We ran PBEsol on a neutral Zn-on-Cd antisite (Zn_Cd) (site 2 of 4) in trigonal Cd4MgO8Zn3 [P3m1, No. 156] (48-atom supercell, referenced to the pure elements) and found that its formation energy E_f is -1.0 eV.
We ran AM05 on neutral interstitial Sr (Sr_i) in monoclinic Ca2Se4SrY [P2/m, No. 10] (32-atom supercell, referenced to the pure elements) (remark: doubtful: it includes the strain energy of another functional's geometry) and found that its formation energy E_f is 3.7 eV.
We ran MACE-MPA-0+D3(BJ) (machine-learned potential) on a neutral Bi-on-Te antisite (Bi_Te) (site 3 of 8) in trigonal Bi2Sb4SeTe8 [P3m1, No. 156] (45-atom supercell, referenced to the pure elements) and found that its formation energy E_f is 0.9 eV.
We ran LDA on a neutral In-on-Bi antisite (In_Bi) in tetragonal Au4BiInSb2 [I4/mmm, No. 139] (32-atom supercell, referenced to the pure elements) (remark: doubtful: it includes the strain energy of another functional's geometry) and found that its formation energy E_f is -0.3 eV.
When a neutral S vacancy in In4Se3S [Pm] (32-atom cell, from the pure elements) is calculated with r²SCAN+D3(BJ), the formation energy E_f is 2.8 eV.
When a neutral Ca-site vacancy (V_Ca) in tetragonal As2CaLaPd5 [P4/mmm, No. 123] (36-atom supercell, referenced to the pure elements) is calculated with PBEsol, the formation energy E_f is 3.6 eV.
We ran WC on a neutral Al-site vacancy (V_Al) (site 2 of 2) in tetragonal Al3As4Ga [I-42m, No. 121] (32-atom supercell, referenced to the pure elements) (remark: doubtful: it includes the strain energy of another functional's geometry) and found that its formation energy E_f is 3.8 eV.
We ran PBEsol on a neutral Co-site vacancy (V_Co) in rhombohedral CoF6Hf [R-3, No. 148] (32-atom supercell, referenced to the pure elements) (remark: doubtful) and found that its formation energy E_f is 3.6 eV.
We ran r2SCAN on a neutral Hg-on-S antisite (Hg_S) (site 1 of 4) in monoclinic Hg2S4Se3Zn5 [Cm, No. 8] (42-atom supercell, referenced to the pure elements) and found that its formation energy E_f is 4.5 eV.
We ran r2SCAN on neutral interstitial H (H_i) in tetragonal AlGa3Ir4 [P4/mmm, No. 123] (32-atom supercell, referenced to the pure elements) and found that its formation energy E_f is 1.2 eV.
When a neutral Al-site vacancy (V_Al) (12-fold site) in orthorhombic Al3Co [Cmcm, No. 63] (24-atom host supercell, Co-rich regime) is calculated with optB88-vdW (remark: doubtful: it includes the strain energy of another functional's geometry), the formation energy E_f is 1.0 eV.
We ran PBEsol on a neutral Ag-site vacancy (V_Ag) in rhombohedral Ag2Cl6Rh [R-3, No. 148] (36-atom supercell, referenced to the pure elements) (remark: doubtful: it includes the strain energy of another functional's geometry) and found that its formation energy E_f is 0.9 eV.
We ran r2SCAN on a neutral Pd-on-Sn antisite (Pd_Sn) in a sheet of Pd5SnTe2 (32-atom supercell, referenced to the pure elements) (remark: doubtful) and found that its formation energy E_f is 2.1 eV.
When a neutral Hg-site vacancy (V_Hg) in tetragonal CdHgSe2 [I-42d, No. 122] (32-atom supercell, referenced to the pure elements) is calculated with PBEsol, the formation energy E_f is 2.3 eV.
We ran LAK on a neutral N-site vacancy (V_N) (site 1 of 4) in monoclinic GaN6Sc4Y [P2/m, No. 10] (24-atom supercell, referenced to the pure elements) (remark: doubtful: it includes the strain energy of another functional's geometry) and found that its formation energy E_f is 3.2 eV.
We ran HSE06 on a neutral Te-site vacancy (V_Te) (6-fold site) in orthorhombic La4Te7 [Cmm2, No. 35] (33-atom host supercell, La-rich regime) (remark: doubtful: it includes the strain energy of another functional's geometry) and found that its formation energy E_f is -1.3 eV.
We ran PBEsol on a neutral Gd-site vacancy (V_Gd) (site 1 of 4) in rhombohedral Ba3Gd4O9 [R3, No. 146] (32-atom supercell, referenced to the pure elements) and found that its formation energy E_f is 11.0 eV.
When a neutral Ag vacancy in AgCu2Al [P4mm] (32-atom cell, from the pure elements) is calculated with r2SCAN, the formation energy E_f is 1.0 eV.
We ran SCAN+rVV10 on a neutral O interstitial in AuAg14Bi [Amm2] (32-atom cell, from the pure elements) (remark: doubtful: it includes the strain energy of another functional's geometry) and found that its formation energy E_f is -0.2 eV.
We ran PBEsol+D3(BJ) on a neutral S vacancy (next to 3 Cd and 1 Hg) in CdHg2ZnS4 [R3m] (32-atom cell, from the pure elements) (remark: doubtful: it includes the strain energy of another functional's geometry) and found that its formation energy E_f is 2.8 eV.
We ran PBEsol on a neutral Ge-site vacancy (V_Ge) (5-fold site) in tetragonal AgAu4Ge3La2 [P-4m2, No. 115] (30-atom supercell, referenced to the pure elements) and found that its formation energy E_f is 0.8 eV.
We ran PET-OMAD-S (machine-learned potential) on a neutral Sr-on-Ca antisite (Sr_Ca) (site 3 of 3) in orthorhombic Ag4Ca3Sr [Pmm2, No. 25] (32-atom supercell, referenced to the pure elements) and found that its formation energy E_f is 0.1 eV.
We ran r²SCAN+D3(BJ) on a neutral Se vacancy (next to 3 Cu and 1 Hf) in Cu2HfSe3 [P21/m] (24-atom cell, from the pure elements) and found that its formation energy E_f is 3.4 eV.
When a neutral Fe vacancy (site 3 of 3) in V3Fe3Al2 [R3m] (32-atom cell, from the pure elements) is calculated with PET-OMat-S (machine-learned potential), the formation energy E_f is 2.6 eV.
When a neutral Ni-on-Mn antisite (Ni_Mn) (14-fold site) in tetragonal Co5Mn4Ni [P4/mmm, No. 123] (40-atom supercell, referenced to the pure elements) is calculated with BEEF-vdW (remark: doubtful: it includes the strain energy of another functional's geometry), the formation energy E_f is 0.5 eV.
When a neutral Y interstitial in Y6Bi2Sb3Te [C2/m] (36-atom cell, from the pure elements) is calculated with HSE06 (remark: doubtful: it includes the strain energy of another functional's geometry), the formation energy E_f is 4.2 eV.
When neutral interstitial He (He_i) in cubic Al6Cd4O12S [I-43m, No. 217] (46-atom supercell, referenced to the pure elements) is calculated with r²SCAN+D4, the formation energy E_f is 0.3 eV.
When a neutral Te-site vacancy (V_Te) (next to 4 Bi and 2 In) in tetragonal Bi3InTe4 [I4/mmm, No. 139] (40-atom supercell, referenced to the pure elements) is calculated with LAK (remark: doubtful: it includes the strain energy of another functional's geometry), the formation energy E_f is -0.4 eV.
We ran HSE06 on a neutral Sn vacancy (site 1 of 6) in Sn3Ge2 [Cm] (30-atom cell, Ge-rich) (remark: doubtful: it includes the strain energy of another functional's geometry) and found that its formation energy E_f is 2.2 eV.
When a neutral Zn-on-Ag antisite (Zn_Ag) in monoclinic Ag2Al2Zn3 [C2/m, No. 12] (28-atom supercell, referenced to the pure elements) is calculated with MACE-MPA-0 (machine-learned potential), the formation energy E_f is 0.2 eV.
When a neutral H interstitial in Ca2MnSbO6 [C2/m] (40-atom cell, from the pure elements) is calculated with r²SCAN+rVV10 (remark: not the ground state), the formation energy E_f is 3.4 eV.
We ran r²SCAN+D3(BJ)-ATM on a neutral Sb-on-Cd antisite (Sb_Cd) in tetragonal CdFRaSb [P4/nmm, No. 129] (32-atom supercell, referenced to the pure elements) (remark: doubtful) and found that its formation energy E_f is 1.9 eV.